First-principles data

film of cubic La(111) on cubic CaF2(111) by r2SCAN+rVV10 with HSE06 band edges (remark: this method failed a lab check: a barrier's change between two metals on one substrate) → electron barrier 1.76 eV, hole barrier 7.73 eV
film of α-W(110) on zircon-type ZrSiO4(110) by r2SCAN+rVV10 with HSE06 band edges (remark: this method failed a lab check: a barrier's change between two metals on one substrate) → electron barrier 1.81 eV, hole barrier 4.68 eV